Formula, Symmetry, System, Method, Result
palladseite (Pd17Se15), -, "(100)-oriented surface, slab: large", RPBE, RPBE-calculated hydrogen adsorption energy ΔE_H* 0.08 eV; ΔE_CO* (RPBE) -1.07 eV; energy of adsorption of H minus that of CO using the Hammer–Hansen–Nørskov revised PBE (RPBE) functional 1.16 eV
C15b MgCu4Sn (111) surface, -, -, RPBE, RPBE-calculated hydrogen adsorption energy ΔE_H* -0.45 eV
Ba2MnO3 (011) surface, "Pnma, no. 62", -, RPBE, RPBE-calculated hydrogen adsorption energy ΔE_H* -0.02 eV
Li2RhBi (110) surface, "F-43m, no. 216", -, RPBE, RPBE-calculated hydrogen adsorption energy ΔE_H* -0.37 eV; ΔE_OH* (RPBE) -1.16 eV; energy of adsorption of H minus that of OH using the Hammer–Hansen–Nørskov revised PBE (RPBE) functional 0.79 eV
Co2FeAl (100) surface, "P4/mmm, no. 123", -, RPBE, RPBE-calculated hydrogen adsorption energy ΔE_H* -0.53 eV; RPBE-calculated nitrogen adsorption energy ΔE_N* -0.77 eV; ΔE_H* − ΔE_N* (RPBE) 0.24 eV
NiCu12Ga3 (111) surface, "Im-3m, no. 229", slab: large, RPBE, RPBE-calculated hydrogen adsorption energy ΔE_H* -0.31 eV; ΔE_CH3* (RPBE) 1.06 eV; energy of adsorption of H minus that of CH3 using the Hammer–Hansen–Nørskov revised PBE (RPBE) functional -1.37 eV
TiRu2Ga2 (001) surface, "I4/mmm, no. 139", slab: large, RPBE, RPBE-calculated hydrogen adsorption energy ΔE_H* -0.10 eV; ΔE_CO* (RPBE) -0.14 eV; energy of adsorption of H minus that of CO using the Hammer–Hansen–Nørskov revised PBE (RPBE) functional 0.04 eV
Pt3Au3Zn2Al4 (11-20) surface, "P-3m1, no. 164", slab: large, RPBE, RPBE-calculated hydrogen adsorption energy ΔE_H* 0.09 eV